Calculated properties

gaseous Cu(acac)2, name: bis(acetylacetonato)copper by G0W0@ωB97X-D3(BJ)//ωB97X-D3(BJ) (remark: not checked against measurements) -> binding energy of occupied level 1 counted down from the HOMO, degenerate levels counted once 8.4 eV, binding energy of occupied level 2 counted down from the HOMO, degenerate levels counted once 8.6 eV, binding energy of occupied level 3 counted down from the HOMO, degenerate levels counted once 8.7 eV, binding energy of occupied level 4 counted down from the HOMO, degenerate levels counted once 9.5 eV, binding energy of occupied level 5 counted down from the HOMO, degenerate levels counted once 9.9 eV, binding energy of occupied level 6 counted down from the HOMO, degenerate levels counted once 10.2 eV
gaseous SnCl2(NHMe2), name: dichloro(dimethylamine)tin by G0W0@ωB97X-D3(BJ)//ωB97X-D3(BJ) -> binding energy of occupied level 1 counted down from the HOMO, degenerate levels counted once 9.0 eV
gaseous ZrH, name: zirconium monohydride by G0W0@ωB97X-D3(BJ)//ωB97X-D3(BJ) (remark: not checked against measurements; a ground state's spin is unsure) -> binding energy of occupied level 1 counted down from the HOMO, degenerate levels counted once 6.6 eV, binding energy of occupied level 2 counted down from the HOMO, degenerate levels counted once 6.7 eV, binding energy of occupied level 3 counted down from the HOMO, degenerate levels counted once 9.4 eV, binding energy of occupied level 4 counted down from the HOMO, degenerate levels counted once 9.7 eV, binding energy of occupied level 5 counted down from the HOMO, degenerate levels counted once 35.1 eV, binding energy of occupied level 6 counted down from the HOMO, degenerate levels counted once 36.6 eV
gaseous GeCl2(C2H4), name: dichloro(ethylene)germanium by G0W0@ωB97X-D3(BJ)//ωB97X-D3(BJ) -> binding energy of occupied level 1 counted down from the HOMO, degenerate levels counted once 9.7 eV, binding energy of occupied level 2 counted down from the HOMO, degenerate levels counted once 11.1 eV, binding energy of occupied level 3 counted down from the HOMO, degenerate levels counted once 11.4 eV, binding energy of occupied level 4 counted down from the HOMO, degenerate levels counted once 12.2 eV, binding energy of occupied level 5 counted down from the HOMO, degenerate levels counted once 12.6 eV, binding energy of occupied level 6 counted down from the HOMO, degenerate levels counted once 13.0 eV